crystal; symmetry; case; theory; remark; result
AlN2Ti; #141; carbon in an interstitial position, minimum-energy position, for CH4 decomposing to dissolved C and free H2; RPBE on rescaled r2SCAN geometries; not checked against measurements; "energy of solution ΔE_sol (ZPE not included) 5.81 eV; heat of solution with the ZPE correction calculated in r2SCAN 5.31 eV"
rhodium interstitial in amorphous MgSiO3; -; charge state +1, EF at midgap, averaged over the lowest-energy site of each cell; HSE06 on r2SCAN geometries; "not checked against measurements; a learned potential made the glass; the glass settled further in some cells"; E_sol (ref. free Rh atom) -2.53 eV
molybdenum disilicide (MoSi2); #139; phosphorus trapped by the molybdenum vacancy, P with 7 Si and 1 Mo neighbors, incl. vacancy formation, μ_P from PH3 with H2 released, μ_Mo from pure Mo; r2SCAN+rVV10 on rescaled r2SCAN geometries; "not checked against measurements; vacancy energies converge slowly with the cell's size in this crystal"; "energy of solution ΔE_sol (ZPE not included) 5.75 eV; heat of solution with the ZPE correction calculated in r2SCAN 5.57 eV"
niobium monocarbide (NbC); #225; lithium in an interstitial position; RPBE on r2SCAN geometries; "not checked against measurements; the ideal crystal is unstable in this method"; Li defect formation energy (reference: elemental bulk Li) 3.89 eV
N5Ta4; #87; carbon trapped by the tantalum vacancy, C with 1 N neighbours, host N displaced off lattice sites, vacancy formation included, C from CH4 releasing H2, removed Ta referenced to the pure element; PBEsol on rescaled r2SCAN geometries; "not checked against measurements; a site further from the vacancy may bind it more"; "energy of solution ΔE_sol (ZPE not included) 7.33 eV; heat of solution with the ZPE correction calculated in r2SCAN 6.83 eV"
Pd2Si; P-62m; Bi on Si's site, the lowest of the inequivalent sites; RPBE on r2SCAN geometries; not checked against measurements; solution energy of Bi relative to bulk Bi and bulk Si 1.63 eV
molybdenum monocarbide (MoC); #187; fluorine trapped by the carbon vacancy, F with 6 Mo and 8 C neighbors, incl. vacancy formation, μ_F from HF with H2 released, μ_C from pure C; PBEsol on rescaled r2SCAN geometries; not checked against measurements; "energy of solution ΔE_sol (ZPE not included) 2.57 eV; heat of solution with the ZPE correction calculated in r2SCAN 2.52 eV"
non-crystalline La2Si2O7; -; one Ne atom, most stable site in a single supercell, center 2.6 Å from the nearest unperturbed host atom, shortest guest–host distance d(Ne–O) = 2.61 Å; rev-vdW-DF2 on r2SCAN+rVV10 geometries; "not checked against measurements; a learned potential made the glass; bonds of the glass change; counted from a lower form of the glass; a structure isn't fully relaxed"; E_sol (vs. free gas, < 0 if bound) 0.15 eV